Computed values

crystal  symmetry  case  method  N(E) within ~0.2 eV of E$_F$ [states/eV per atom]
TiAuAl  I4mm  (110) surface, 6.2 Å thick film  MGGAC  0.829
TaRuCo$_2$  I4/mmm  (100) surface, 7.4 Å thick film  HISS  0.477